formula & case & method & remark & energy relative to AbCaB CaBcA stacking [meV per unit cell] & van der Waals gap (distance between facing atomic planes) [Å] \\
\hline
parallel bilayer of Bi2Se3 in AbCaB BcAbC stacking & sites lettered from the bottom, anions in capitals & rev-vdW-DF2 & not checked against measurements; sensitive to the choice of valence shells & 131.84 & 3.591 \\